With r2SCAN, we obtain for a Zn atom (bonded to 3 O and 1 H; to 4 O without the defect; 2.14 Å from the defect) at an O vacancy holding one H (charge +1; as H on metal; the missing O was bonded to 4 Zn; nearest metals Zn at 1.9 Å, Zn at 2.0 Å, Zn at 2.1 Å, Zn at 2.7 Å and Zn at 3.4 Å) in amorphous In-Zn mixed oxide with a molar In-to-Zn ratio of 1:3 (remark: such values missed their lab check; a learned potential made the glass) a quadrupole coupling C_Q of ⁶⁷Zn of 34.5 MHz and a field-gradient asymmetry η of 0.49.

Calculations on a Ga atom (bonded to 4 O at 1.83 to 1.87 Å) (the highest in coupling of 3 such) in a-In–Ga–Zn–O with cation ratio In:Ga:Zn = 1:4:1 (undefected host, quenched structure no. 6) with HSE06 on r²SCAN geometries (remark: such values missed their lab check; a learned potential made the glass; the sign means little, as η is near 1) yield a quadrupole coupling C_Q of ⁷¹Ga of 9.4 MHz.

With ωB97M-V/C-PCM//B3LYP-D4, we obtain for the aqueous reaction Si(NH$_2$)$_2$(OH)-NHSiH$_3$ + HF$_2$⁻ (Si–N scission, SiN_x cluster model) (no added explicit water, 1 mol L⁻¹ etchant, associative reaction path) (remark: this method missed its lab check; probably overstates the barrier, as another protonated group would leave first; with so few waters the barrier may be far off; ωB97M-V's Si-N barriers are far below those from measured etch rates) a Gibbs energy barrier at 25 °C (largest rise from the reactants or any minimum reached first) of 66.4 kJ/mol and a log10 of the Eyring rate per bond in s⁻¹ (25 °C, 1 mol/L of etchant) of 1.2.

With rev-vdW-DF2, we obtain for the conversion of adsorbed Ir(acac) into adsorbed Ir(CH$_3$C(O)CHC(CH$_2$)O) and adsorbed H on Ir(100) (acac: acetylacetonate) a C-H distance in the transition state (breaking bond) of 1.44 Å, a magnitude of the transition state's imaginary frequency (rigid slab) of 878 cm-1, a net Bader charge on the adsorbate in the transition state of -0.45 e and a zero-point correction to the forward barrier of -0.15 eV.

With r²SCAN+rVV10, we obtain for a surface Hf atom (bonded to 6 O, and to Br of the adsorbate; 1.9 Å below the adsorbate-free surface's top heavy atom) beside intact adsorbed Br2 on hydroxylated monoclinic HfO2(-111), with 2.3 terminal OH and 2.3 bridging OH per nm² (coverage 0.76 per nm²) a shortest bond length Hf-O of 2.01 Å, a longest bond length Hf-O of 2.25 Å and a bond length Hf-Br (to the adsorbate) of 3.20 Å.

Calculations on W on Si's site near the interface of SiO2 on Si(001) (model 3) (1.4 Å into the amorphous SiO2 from interface 2, at a site bonded to 4 O, Fermi level at the VBM of Si, against bcc W and Si) with HISS (remark: one site in one model; not converged with the cell's size; a hybrid's energy for a metal is a doubtful reference; not checked against measurements) yield a formation energy (charge +2) of 5.63 eV.

Calculations on Ca on Ga's site next to Sn on Ga's site in β-Ga2O3 (space group C2/m) (charge +1, spin 1/2, on the Ga site with 6 O at a mean 2.00 Å and the Ga site with 6 O at a mean 2.00 Å, about C1 symmetry, nucleus: Ca with 6 O at 2.12 to 2.32 Å, part of the defect, 2.3 Å from the atom with the most spin) with DD-PBE0 on HSE06 geometries yield a quadrupole coupling eQVzz/h of ⁴³Ca of -4.16 MHz and a net spin on the atom (in its Voronoi cell) of -0.001 electrons.

Calculations on an O atom (neighbours Ga at 1.84 Å (which has 4 O), Ga at 1.95 Å (4 O), Ga at 2.09 Å (4 O); 1.99 Å from the defect) at an O vacancy (charge +2; the missing O was bonded to 3 Ga; nearest metals Ga at 1.7 Å, Ga at 2.4 Å, Ga at 2.7 Å, Ga at 2.9 Å and Ga at 3.2 Å) in amorphous Ga-Zn mixed oxide with a molar Ga-to-Zn ratio of 5:1 (broadening of 1 eV, energy axis shifted so the ZnO peak matches experiment) with r²SCAN with a full core hole (remark: such values missed their lab check; a learned potential made the glass) yield an onset of the O K-edge absorption (where the cross-section reaches 0.25 Mb) of 532.38 eV, a centroid of the O K-edge absorption (over 528 to 548 eV) of 538.32 eV, a peak energy of the O K-edge absorption (1st of 4 peaks) of 533.5 eV, a peak energy of the O K-edge absorption (2nd of 4 peaks) of 534.7 eV, a peak energy of the O K-edge absorption (3rd of 4 peaks) of 537.3 eV and a peak energy of the O K-edge absorption (4th of 4 peaks) of 540.9 eV.

With G₀W₀@r²SCAN + r²SCAN relaxation energies, we obtain for a hafnium-for-aluminum substitution (Hf$_{Al}$) in luzonite Ga$_{0.75}$Al$_{0.25}$As (space group P$\bar{4}$3m) (ordered phase of the alloy) (remark: spin-orbit coupling matters here, and is left out; less sure for a partly filled d or f shell; not converged with the cell's size; not checked against measurements) a transition level above valence band (+1/0) of 1.58 eV.

Calculations on an Os adatom on Ti(0001) with r²SCAN+rVV10 (remark: this method missed its lab check on barriers) yield a hopping diffusion barrier in the easiest direction of 0.238 eV.

Calculations on the Cu(acac)2–HI–H$_2$ thermal ALD process for Cu on Cu(111) (doses: 10 Pa for 2 s then 100 Pa for 10 s then 100 Pa for 10 s, with 5 s purges, acac: acetylacetonate) with a mean-field microkinetic model on optB88-vdW//rev-vdW-DF2 (worse than guessing on published processes) (remark: this model missed its lab check; the precursor already loosens a ligand as it lands; the model has no sink for the precursor's carbon, so any that stays limits growth; no growth of Cu; that may be false, as this functional puts deposition too far uphill; a gap in growth may be false, as a full layer can jam in the model) yield a net Cu growth per cycle (200 °C) of 0.080 atoms/nm².

Calculations on Au-site Sc impurity at the 60° dislocation (b = 1/2⟨110⟩) in gold (space group Fm$\bar{3}$m) (b = 1/2⟨110⟩, ξ ∥ ⟨110⟩, (111) glide plane, defect repeated periodically every 8.7 Å along the line) with PBEsol yield a distance from Sc to its nearest atom (in the bulk) of 2.86 Å and a Löwdin charge of Sc (in the bulk) of 0.17 e.

Calculations on a silicon-for-oxygen substitution (Si$_{O}$) in ordered Mg$_{0.5}$Zn$_{0.5}$O (space group Pmc2$_1$) (ordered alloy, 2a site coordinated by 2 Mg and 2 Zn at an average distance of 1.98 Å) with r²SCAN with HSE06 band edges (remark: a further charge may be stable) yield a highest stable charge of 6 e and a lowest stable charge of 1 e.

Calculations on an O atom (bonded to 1 In and 2 Ga; 2.62 Å from the defect) at interstitial H (charge -1; as H on metal; nearest metals In at 1.8 Å, Ga at 2.5 Å, Ga at 2.7 Å, Ga at 2.9 Å and Ga at 3.0 Å) in amorphous In-Ga mixed oxide with a molar In-to-Ga ratio of 1:5 with HSE06 on r²SCAN geometries (remark: such values missed their lab check; a learned potential made the glass; usually not the lowest form at this charge) yield a quadrupole coupling C_Q of ¹⁷O of 5.69 MHz.

Calculations on the tantalum interstitial (Ta$_{i}$) in α-aluminum oxide (space group R$\bar{3}$c) (charge -1, spin 1, about C1 symmetry, nucleus: Al with 6 O at 1.82 to 1.98 Å, 5.03 Å from the atom with the most spin) with HSE06 (remark: this charge is never the stable one; the ground state is unsure; the isotropic part lacks core polarization) yield an isotropic ²⁷Al hyperfine coupling a of 9.87 MHz and an axial ²⁷Al hyperfine coupling b (A∥ = a + 2b) of 0.64 MHz.

With optB88-vdW//rev-vdW-DF2, we obtain for the elementary step W(C$_2$H$_4$)Br* + * → WBr* + C$_2$H$_4$* on W(110) (remark: this method puts whole depositions too far uphill) a reaction energy (each species adsorbed separately) of 0.37 eV.

With r2SCAN, we obtain for a Ga atom (neighbours O at 1.82, 1.89 and 1.94 Å; H at 1.60 Å; nearest metal Zn at 3.19 Å; 1.6 Å from the defect) at an O vacancy holding one H (charge -1; as H on metal; the missing O was bonded to 1 In, 1 Ga and 1 Zn; nearest metals Ga at 1.8 Å, Zn at 2.1 Å, In at 2.6 Å, Zn at 3.0 Å and Ga at 3.2 Å) in amorphous In-Ga-Zn oxide (In:Ga:Zn = 1:2:1) (remark: such values missed their lab check; a learned potential made the glass; it may ionize in a larger cell; metals trap two of the electrons, and in HSE06 such forms are almost never as stable as charge +1) a quadrupole coupling C_Q of ⁷¹Ga of -24.0 MHz and a field-gradient asymmetry η of 0.68.

Calculations on the gas-phase protolysis TiF4 + CH3SH → Ti(CH3S)F3 + HF with CCSD(T)//ωB97X-D3(BJ) (remark: the same calculation in ωB97M-V missed its lab check on transition metals' reaction enthalpies) yield a reaction enthalpy at 298 K of 71.3 kJ/mol.

Calculations on Be on Ga's site next to a vacancy of Ga in wurtzite GaN (space group P63mc) (charge -2, spin 1, about C1 symmetry, nucleus: Ga with 4 N at 1.92 to 1.99 Å, 3.74 Å from the atom with the most spin) with HSE06 yield a quadrupole coupling eQVzz/h of ⁶⁹Ga of 20.8 MHz, a field-gradient asymmetry η of 0.58, a net spin on the atom (in its Voronoi cell) of -0.005 electrons, a net s spin on the atom (in its PAW sphere) of -0.006 electrons, a net p spin on the atom (in its PAW sphere) of -0.011 electrons and a net d spin on the atom (in its PAW sphere) of 0.009 electrons.

Calculations on a surface O atom (bonded to 3 La, and to Al of the adsorbate; 0.3 Å below the adsorbate-free surface's top heavy atom) beside the adsorbed product of the step O-H* + AlCl3 → O-AlCl2* + HCl on hydroxylated hexagonal La2O3(0001), with 10.0 OH per nm² (coverage 0.83 per nm²) with PBEsol ΔSCF on r²SCAN+rVV10 geometries (remark: its lab check passed, but had no case like this; one of several forms of this termination; the surface is metastable, as it has a lower form; the substrate's O line converged slowly; the product may have lower forms; a little less sure, as it converged slowly) yield a core-level O 1s binding-energy shift (relative to the substrate's own line) of 0.71 eV.

Calculations on the etch step (*O)2Si(OH)2 + H2O(g) + H2O(g) → (*O)Si(OH)3 + *OH + H2O(g) (H2O breaking the Si-O back bond, with a second H2O as the proton's relay; once the site has reacted with 1 H2O) on amorphous Si$_2$N$_2$O with 1.7 × 10¹⁴ NH$_2$/cm², 3.4 × 10¹⁴ OH/cm² and 3.4 × 10¹⁴ NH/cm² (Si site with initial Si-O bond lengths of 1.61, 1.62, 1.64 and 1.65 Å, cleavage of the 1.65 Å bond, 1.18 nm² surface cell) with r²SCAN+rVV10 (remark: not checked against measurements; a better way to the gas may need less; its edge-sharing tetrahedra may be unusually reactive; one patch of a glass that a learned potential made; one site of one small amorphous model; the reference surface relaxed to a lower form; the surface is metastable, as it has a lower form) yield a desorption energy of the gaseous product of 0.47 eV.

Calculations on a Bi adatom on Ru(10$\bar{1}$0) with transition-state theory on PBEsol (remark: the same calculation in r2SCAN+rVV10 missed its lab check on barriers) yield a rate per path of hopping in the second easiest direction (25 °C) of 1.3e-07 s⁻¹, a rate per path of hopping in the second easiest direction (100 °C) of 0.00085 s⁻¹, a rate per path of hopping in the second easiest direction (250 °C) of 19 s⁻¹ and a rate per path of hopping in the second easiest direction (400 °C) of 5100 s⁻¹.

Calculations on gaseous Ta(NtBu)(NEtMe) (name: (tert-butylimido)(ethylmethylamido)tantalum) with binary-encounter-Bethe (BEB) theory on G0W0 levels//ωB97X-D3(BJ) (remark: not checked against measurements) yield an electron-impact ionization rate coefficient (Maxwellian electrons, kT = 2 eV) of 3e-15 m³/s, an electron-impact ionization rate coefficient (Maxwellian electrons, kT = 3 eV) of 1.4e-14 m³/s, an electron-impact ionization rate coefficient (Maxwellian electrons, kT = 5 eV) of 6.3e-14 m³/s and an electron-impact ionization rate coefficient (Maxwellian electrons, kT = 10 eV) of 2.6e-13 m³/s.

With r²SCAN+rVV10, we obtain for one B atom on free-standing single-layer 1H-MoS$_2$ bearing one top-face O-for-S substitution (at the saddle point for passage through the sheet) (remark: bonds of the sheet break open) a largest displacement of an atom of the sheet of 0.74 Å, a deformation energy of the sheet of 5.09 eV and a net spin moment of 1 μB.